Relaxed structures from a DFT study of interstitial Li at the As core of the 90° Shockley partial in BAs (F-43m)

They can include metastable forms and reference structures, such as a clean host or a free molecule. Learned potentials proposed many of the starting structures, and made any amorphous part.

The defect in the dipole's cell (As288B288Li, charge -1), relaxed in r2SCAN:
577
Lattice="16.5858 -16.6472 0.0114 18.557 16.6472 -0.0169 0 0 13.5337" pbc="T T T"
As 17.342 -14.204 0.037
B 19.249 -13.491 0.032
As 13.298 -11.444 0.025
As 19.16 -11.42 0.022
B 15.248 -10.735 0.024
B 21.075 -10.698 0.015
As 9.279 -8.68 0.018
As 15.209 -8.653 0.018
As 21.046 -8.644 0.011
B 11.255 -7.965 0.005
B 17.167 -7.962 0.017
As 17.184 -5.886 0.017
As 22.991 -5.91 0.003
B 24.935 -5.258 0.014
B 7.254 -5.169 0.013
B 13.264 -5.175 0.013
B 19.146 -5.197 0.014
As 24.965 -3.213 0.016
As 30.654 -3.223 0.003
As 7.19 -3.077 0.007
As 13.342 -3.088 0.015
As 19.229 -3.124 0.017
B 26.909 -2.604 0.035
B 3.219 -2.429 0.033
B 15.356 -2.415 0.017
B 21.196 -2.438 0.009
As 21.382 -0.366 0.009
As 32.378 -0.376 0.018
As 15.571 -0.34 0.032
B 17.557 0.349 0.02
B 30.433 0.29 0.019
As 23.707 2.348 -0.005
As 17.787 2.422 0.017
As 30.013 2.358 0.039
As 6.493 2.491 0.011
As 12.06 2.554 0.026
B 25.792 2.986 0.008
B 19.776 3.116 0.017
B 31.95 3.126 0.018
B 13.996 3.178 0.012
As 25.838 5.112 -0.008
As 14.074 5.228 0.007
As 19.882 5.191 0.012
B 27.828 5.841 0.013
B 16.017 5.904 0.009
B 21.865 5.875 0.014
As 16.051 7.963 0.007
As 21.9 7.96 0.009
B 12.194 8.637 -0.002
B 17.992 8.66 0.007
B 23.87 8.655 0.008
As 12.189 10.674 0.001
As 17.977 10.73 0.007
As 23.857 10.752 0.004
B 14.11 11.375 -0.005
B 19.915 11.432 0.007
As 19.843 13.508 0.012
B 15.954 14.178 0.005
As 3.005 -0.336 0.083
B 1.016 0.356 0.06
B 6.742 0.395 0.085
As 27.153 -0.606 0.189
B 11.6 0.57 0.301
B 9.949 0.567 0.997
As 9.326 2.543 1.529
As 10.304 -3.006 1.594
As 29.44 -0.549 1.586
B 7.365 5.972 1.645
As 14.417 -14.218 1.724
B 16.341 -13.5 1.723
As 16.244 -11.427 1.715
As 22.043 -11.394 1.697
B 12.257 -10.784 1.709
B 18.178 -10.728 1.712
As 12.238 -8.672 1.702
As 18.142 -8.656 1.708
As 23.933 -8.645 1.678
B 8.286 -7.964 1.708
B 14.214 -7.968 1.71
B 20.083 -7.957 1.704
B 25.876 -8 1.692
As 25.874 -5.972 1.697
As 14.231 -5.874 1.711
As 20.1 -5.893 1.704
As 8.289 -5.838 1.698
B 27.81 -5.332 1.713
B 16.215 -5.193 1.711
B 22.048 -5.212 1.698
B 10.28 -5.125 1.652
As 27.81 -3.313 1.729
As 4.245 -3.103 1.725
As 16.296 -3.113 1.716
As 22.117 -3.145 1.701
B 29.702 -2.573 1.69
B 24.07 -2.485 1.707
B 6.2 -2.364 1.736
B 12.386 -2.354 1.688
B 18.285 -2.425 1.711
As 18.468 -0.351 1.721
As 24.21 -0.4 1.689
B 20.46 0.337 1.709
B 26.195 0.272 1.748
B 33.249 0.344 1.716
B 14.689 0.364 1.732
As 26.73 2.297 1.722
As 14.895 2.44 1.706
As 20.729 2.407 1.707
As 3.645 2.456 1.717
B 28.866 2.972 1.701
B 16.856 3.126 1.708
B 22.765 3.075 1.706
B 5.521 3.197 1.694
B 11.176 3.308 1.686
As 28.828 5.111 1.697
As 16.96 5.198 1.702
As 22.848 5.163 1.701
As 11.203 5.311 1.691
B 24.852 5.827 1.7
B 13.141 5.936 1.694
B 18.922 5.892 1.702
As 24.874 7.95 1.694
As 13.159 7.972 1.694
As 18.962 7.967 1.7
B 15.089 8.658 1.697
B 20.92 8.664 1.699
As 15.073 10.713 1.698
As 20.908 10.746 1.7
B 16.994 11.419 1.698
B 22.862 11.457 1.699
As 16.923 13.487 1.699
B 18.834 14.2 1.702
As 18.628 16.291 1.717
As 12.725 -0.283 1.772
B 3.969 0.377 1.785
As 6.036 -0.265 1.878
As 9.845 -0.236 3.032
B 9.404 -2.298 3.295
B 8.35 3.279 3.252
As 8.331 5.301 3.314
As 17.334 -14.205 3.417
B 19.244 -13.491 3.415
As 13.284 -11.452 3.4
As 19.156 -11.424 3.404
B 15.239 -10.743 3.402
B 21.074 -10.717 3.395
As 9.278 -8.684 3.395
As 15.206 -8.661 3.4
As 21.041 -8.661 3.393
B 11.249 -7.954 3.387
B 17.164 -7.967 3.399
B 22.971 -7.975 3.377
As 17.184 -5.891 3.399
As 22.975 -5.934 3.387
As 11.257 -5.834 3.371
B 24.914 -5.302 3.384
B 13.252 -5.16 3.402
B 19.145 -5.199 3.396
B 7.307 -5.11 3.399
As 24.938 -3.275 3.39
As 30.632 -3.201 3.408
As 13.309 -3.064 3.412
As 19.228 -3.127 3.398
As 7.298 -2.973 3.397
B 26.853 -2.607 3.406
B 3.197 -2.433 3.41
B 15.338 -2.408 3.411
B 21.194 -2.442 3.396
As 21.376 -0.368 3.409
As 32.282 -0.382 3.372
As 2.968 -0.341 3.433
B 23.359 0.288 3.415
B 30.264 0.293 3.36
B 0.985 0.354 3.419
B 11.787 0.396 3.447
B 17.542 0.351 3.425
As 17.786 2.424 3.401
As 23.712 2.353 3.419
As 29.969 2.369 3.378
As 12.023 2.483 3.374
As 6.471 2.558 3.399
B 25.804 3.003 3.428
B 13.973 3.142 3.393
B 19.776 3.117 3.395
B 31.925 3.114 3.384
As 25.838 5.12 3.407
As 14.061 5.207 3.386
As 19.886 5.194 3.391
B 27.833 5.837 3.386
B 16.009 5.892 3.392
B 21.872 5.881 3.389
B 10.251 5.97 3.375
As 10.252 7.992 3.382
As 16.044 7.958 3.389
As 21.909 7.971 3.387
B 12.195 8.636 3.387
B 17.986 8.657 3.391
B 23.886 8.671 3.384
As 12.186 10.667 3.392
As 17.97 10.728 3.39
As 23.886 10.783 3.384
B 14.099 11.389 3.393
B 19.906 11.429 3.39
As 19.828 13.504 3.392
B 15.935 14.182 3.387
As 26.613 -0.593 3.523
As 15.541 -0.333 3.45
B 6.928 0.563 3.7
B 8.571 0.559 4.408
As 9.189 2.524 4.93
As 10.291 -3.006 5.045
B 7.371 5.956 5.031
As 14.391 -14.223 5.101
B 16.326 -13.51 5.104
As 16.235 -11.435 5.096
As 22.039 -11.388 5.095
B 12.28 -10.751 5.088
B 18.172 -10.735 5.095
As 12.253 -8.656 5.079
As 18.135 -8.663 5.091
As 23.935 -8.652 5.064
B 8.284 -7.967 5.085
B 14.222 -7.96 5.089
B 20.075 -7.969 5.086
B 25.873 -7.988 5.08
As 25.867 -5.961 5.084
As 14.239 -5.873 5.088
As 20.089 -5.907 5.088
As 8.289 -5.844 5.086
B 27.805 -5.31 5.088
B 16.22 -5.193 5.09
B 22.032 -5.234 5.081
B 10.274 -5.126 5.068
As 27.784 -3.28 5.089
As 22.091 -3.179 5.087
As 4.225 -3.122 5.09
As 16.305 -3.116 5.093
B 24.036 -2.57 5.087
B 29.646 -2.504 5.09
B 6.159 -2.369 5.087
B 18.292 -2.425 5.091
B 12.337 -2.348 5.126
As 24.277 -0.548 5.086
As 18.482 -0.351 5.1
As 29.438 -0.419 5.09
B 20.456 0.343 5.091
B 27.507 0.296 5.092
B 33.18 0.339 5.097
B 3.85 0.372 5.13
As 26.973 2.335 5.082
As 14.879 2.439 5.096
As 20.717 2.413 5.088
As 3.641 2.461 5.096
B 16.851 3.121 5.09
B 22.735 3.093 5.083
B 28.94 3.081 5.079
B 5.524 3.215 5.096
B 11.127 3.179 5.062
As 11.175 5.238 5.063
As 16.958 5.196 5.084
As 22.839 5.176 5.082
As 28.876 5.168 5.07
B 13.12 5.899 5.077
B 18.922 5.888 5.083
B 24.838 5.855 5.077
As 13.147 7.946 5.076
As 18.961 7.964 5.081
As 24.868 7.962 5.077
B 15.082 8.644 5.08
B 20.919 8.657 5.08
As 15.068 10.702 5.079
As 20.904 10.739 5.078
B 16.988 11.421 5.081
B 22.855 11.443 5.076
As 16.917 13.494 5.082
B 18.832 14.2 5.085
As 18.612 16.289 5.096
As 5.801 -0.286 5.178
As 12.492 -0.258 5.248
B 14.57 0.371 5.154
As 8.677 -0.266 6.41
B 9.135 -2.328 6.669
As 26.61 -0.599 6.657
As 23.703 2.352 6.749
B 25.791 3.004 6.727
B 8.347 3.259 6.664
As 8.322 5.287 6.719
B 27.828 5.847 6.746
As 17.335 -14.206 6.797
B 19.244 -13.495 6.796
As 13.292 -11.447 6.781
As 19.156 -11.425 6.788
B 15.243 -10.739 6.788
B 21.07 -10.705 6.781
As 9.279 -8.676 6.777
As 15.207 -8.656 6.783
As 21.038 -8.654 6.778
B 11.256 -7.963 6.768
B 17.164 -7.965 6.784
B 22.97 -7.973 6.761
As 11.272 -5.854 6.753
As 17.182 -5.888 6.785
As 22.975 -5.933 6.771
B 24.913 -5.301 6.783
B 7.255 -5.17 6.777
B 13.265 -5.175 6.779
B 19.144 -5.2 6.782
As 24.937 -3.276 6.783
As 30.629 -3.202 6.774
As 7.191 -3.077 6.773
As 13.342 -3.087 6.781
As 19.224 -3.127 6.786
B 26.852 -2.61 6.772
B 3.216 -2.429 6.796
B 15.356 -2.415 6.784
B 21.191 -2.443 6.779
As 21.371 -0.369 6.774
As 32.282 -0.384 6.817
As 2.996 -0.338 6.839
As 15.57 -0.34 6.798
B 17.555 0.349 6.787
B 23.356 0.286 6.759
B 30.27 0.287 6.821
B 0.998 0.354 6.812
B 6.745 0.394 6.849
As 17.786 2.422 6.783
As 29.988 2.364 6.769
As 6.493 2.49 6.777
As 12.06 2.554 6.794
B 19.775 3.115 6.781
B 31.936 3.118 6.782
B 13.996 3.178 6.779
As 25.835 5.122 6.751
As 14.074 5.227 6.774
As 19.882 5.191 6.777
B 16.016 5.905 6.774
B 21.864 5.875 6.774
B 10.249 5.95 6.752
As 10.25 7.981 6.756
As 16.05 7.965 6.772
As 21.9 7.961 6.773
B 12.193 8.631 6.763
B 17.991 8.662 6.771
B 23.87 8.655 6.769
As 12.184 10.665 6.761
As 17.975 10.732 6.771
As 23.857 10.751 6.769
B 14.097 11.387 6.765
B 19.913 11.433 6.772
As 19.839 13.508 6.775
B 15.933 14.18 6.776
B 11.6 0.57 7.069
B 9.949 0.566 7.764
As 9.326 2.543 8.296
As 23.933 -8.645 8.447
B 10.281 -5.124 8.418
As 10.304 -3.005 8.361
B 26.183 0.248 8.437
As 26.692 2.265 8.425
B 28.915 2.963 8.43
As 28.857 5.153 8.422
B 7.364 5.971 8.413
As 14.422 -14.219 8.482
B 16.344 -13.499 8.487
As 16.245 -11.427 8.48
As 22.043 -11.394 8.464
B 12.283 -10.771 8.474
B 18.179 -10.727 8.478
As 12.245 -8.662 8.466
As 18.142 -8.656 8.475
B 8.286 -7.963 8.469
B 14.219 -7.964 8.477
B 20.083 -7.958 8.472
B 25.875 -8 8.464
As 25.873 -5.972 8.468
As 14.233 -5.871 8.477
As 20.099 -5.893 8.473
As 8.289 -5.837 8.464
B 27.809 -5.33 8.462
B 16.216 -5.191 8.478
B 22.047 -5.213 8.466
As 27.808 -3.31 8.451
As 4.245 -3.103 8.489
As 16.296 -3.112 8.484
As 22.115 -3.147 8.472
B 29.7 -2.57 8.49
B 24.068 -2.49 8.467
B 6.2 -2.365 8.5
B 12.386 -2.354 8.454
B 18.285 -2.425 8.48
As 18.467 -0.351 8.487
As 24.199 -0.407 8.487
As 12.725 -0.283 8.539
B 20.459 0.336 8.481
B 33.25 0.343 8.473
B 3.97 0.376 8.543
B 14.689 0.364 8.499
As 14.895 2.44 8.473
As 20.727 2.406 8.472
As 3.645 2.456 8.48
B 16.857 3.126 8.474
B 22.764 3.076 8.466
B 5.52 3.197 8.46
B 11.176 3.308 8.454
As 16.96 5.198 8.467
As 22.841 5.164 8.463
As 11.203 5.311 8.459
B 24.841 5.834 8.45
B 13.141 5.936 8.462
B 18.922 5.892 8.467
As 13.159 7.972 8.461
As 18.962 7.967 8.465
As 24.871 7.955 8.459
B 15.089 8.658 8.462
B 20.921 8.663 8.464
As 15.073 10.713 8.46
As 20.908 10.746 8.465
B 16.995 11.419 8.462
B 22.863 11.456 8.463
As 16.924 13.486 8.462
B 18.834 14.199 8.464
As 18.63 16.291 8.469
As 29.435 -0.546 8.593
As 6.037 -0.265 8.64
As 9.844 -0.236 9.8
As 27.14 -0.601 10.014
B 8.35 3.281 10.019
B 22.981 -7.96 10.145
As 11.258 -5.831 10.139
B 26.907 -2.603 10.147
B 9.404 -2.298 10.062
As 12.024 2.482 10.142
Li 27.841 3.689 10.148
As 8.332 5.303 10.082
B 10.252 5.972 10.144
As 17.342 -14.203 10.18
B 19.249 -13.487 10.18
As 13.3 -11.444 10.168
As 19.16 -11.419 10.17
B 15.25 -10.736 10.17
B 21.079 -10.711 10.162
As 9.279 -8.664 10.164
As 15.212 -8.655 10.167
As 21.048 -8.651 10.161
B 11.256 -7.951 10.155
B 17.168 -7.963 10.166
As 17.187 -5.888 10.167
As 22.99 -5.912 10.156
B 24.935 -5.261 10.153
B 13.254 -5.159 10.17
B 19.147 -5.196 10.165
B 7.307 -5.111 10.166
As 24.963 -3.216 10.159
As 30.655 -3.219 10.178
As 13.309 -3.063 10.18
As 19.232 -3.125 10.168
As 7.297 -2.973 10.163
B 3.2 -2.433 10.173
B 15.338 -2.407 10.179
B 21.197 -2.439 10.168
As 21.38 -0.367 10.175
As 32.384 -0.378 10.173
As 2.978 -0.339 10.19
As 15.542 -0.333 10.218
B 23.36 0.276 10.21
B 30.436 0.276 10.164
B 1.003 0.356 10.172
B 11.787 0.396 10.214
B 17.543 0.351 10.193
As 23.69 2.343 10.184
As 30.043 2.342 10.152
As 17.787 2.424 10.168
As 6.471 2.559 10.166
B 25.759 2.96 10.188
B 13.973 3.142 10.161
B 19.778 3.117 10.163
B 31.965 3.128 10.155
As 25.796 5.139 10.175
As 14.061 5.207 10.154
As 19.885 5.195 10.158
B 16.01 5.891 10.157
B 21.871 5.881 10.156
B 27.841 5.875 10.156
As 10.253 7.996 10.151
As 16.046 7.956 10.153
As 21.908 7.972 10.154
B 12.196 8.644 10.152
B 17.988 8.655 10.156
B 23.885 8.672 10.152
As 12.19 10.678 10.153
As 17.973 10.726 10.154
As 23.885 10.785 10.151
B 14.111 11.378 10.162
B 19.909 11.428 10.155
As 19.833 13.503 10.155
B 15.957 14.177 10.158
B 6.926 0.564 10.467
B 8.569 0.559 11.174
As 9.188 2.524 11.697
As 12.257 -8.651 11.85
As 23.941 -8.642 11.832
B 25.877 -7.974 11.847
B 22.043 -5.216 11.849
B 10.274 -5.126 11.837
As 10.291 -3.005 11.812
B 11.126 3.179 11.829
As 11.175 5.238 11.83
B 13.12 5.901 11.843
B 7.374 5.963 11.798
As 13.148 7.951 11.842
As 18.961 7.963 11.848
As 24.866 7.965 11.848
B 15.087 8.637 11.846
B 20.919 8.657 11.848
As 15.078 10.69 11.846
As 20.904 10.739 11.846
B 16.997 11.414 11.848
B 22.855 11.443 11.844
As 16.935 13.485 11.85
As 14.42 -14.221 11.875
B 16.344 -13.501 11.874
As 16.244 -11.428 11.866
As 22.042 -11.383 11.862
B 12.302 -10.746 11.86
B 18.179 -10.728 11.863
As 18.142 -8.657 11.859
B 8.283 -7.967 11.861
B 14.227 -7.957 11.857
B 20.082 -7.96 11.853
As 14.24 -5.871 11.855
As 20.098 -5.898 11.855
As 25.879 -5.939 11.852
As 8.288 -5.843 11.855
B 27.818 -5.297 11.855
B 16.221 -5.191 11.857
As 27.817 -3.264 11.857
As 22.117 -3.161 11.854
As 4.225 -3.121 11.857
As 16.306 -3.115 11.86
B 24.057 -2.496 11.854
B 29.693 -2.512 11.858
B 6.159 -2.368 11.854
B 18.292 -2.424 11.858
B 12.336 -2.348 11.893
As 24.361 -0.474 11.853
As 29.587 -0.409 11.861
As 5.801 -0.285 11.945
As 18.485 -0.35 11.867
B 27.585 0.239 11.869
B 20.46 0.341 11.86
B 33.287 0.343 11.866
B 3.85 0.373 11.897
B 14.571 0.371 11.921
As 26.951 2.253 11.907
As 14.879 2.439 11.863
As 20.719 2.413 11.857
As 3.642 2.463 11.863
B 28.973 3.046 11.89
B 16.852 3.122 11.857
B 22.739 3.094 11.859
B 5.525 3.218 11.863
As 16.958 5.196 11.852
As 22.833 5.175 11.853
As 28.899 5.185 11.88
B 18.922 5.888 11.851
B 24.829 5.856 11.864
B 18.847 14.199 11.852
As 18.669 16.295 11.864
As 12.492 -0.258 12.015
As 8.675 -0.265 13.178
B 9.135 -2.328 13.437
B 8.347 3.26 13.431
B 22.98 -7.957 13.527
As 11.271 -5.856 13.521
B 23.365 0.282 13.502
As 8.323 5.288 13.485
B 10.249 5.952 13.517
As 10.252 7.984 13.52
